Calculated properties

1. wurtzite gallium nitride (P63mc, No. 186), pair made of a calcium-on-gallium substitution and a calcium-on-gallium substitution, charge -1, spin 1/2, about Cs symmetry, nucleus: Ga with 4 N at 1.93 to 1.95 Å, 4.66 Å from the atom with the most spin, mean of 2 alike: PBEsol on HSE06 geometries (remark: the isotropic part lacks core polarization) isotropic ⁶⁹Ga hyperfine coupling a -8.96 MHz, axial ⁶⁹Ga hyperfine coupling b (A∥ = a + 2b) 2.31 MHz
2. monoclinic gallium oxide, lead-on-gallium substitution, charge 0, spin 1/2, on the Ga site with 6 O at a mean 2.00 Å, about Cs symmetry, nucleus: Ga with 6 O at 1.92 to 2.08 Å, 6.13 Å from the atom with the most spin, mean of 2 alike: r2SCAN on HSE06 geometries (remark: this charge is never the stable one; the isotropic part lacks core polarization; in a test radical the isotropic part was over 25% off the all-electron value) isotropic ⁶⁹Ga hyperfine coupling a 16.7 MHz, axial ⁶⁹Ga hyperfine coupling b (A∥ = a + 2b) 0.20 MHz